1. K2AgBi in Cmcm: PBE unit cell dimension a 10.80 Å, lattice constant b 8.478 Å, unit-cell parameter c 6.481 Å
2. rhombohedral RbO3Cl in R3m, strontium replacing rubidium, 25% Sr: PBE unit cell dimension a 5.779 Å, ⟨d⟩ from the doped site to its 9 NNs 2.910 Å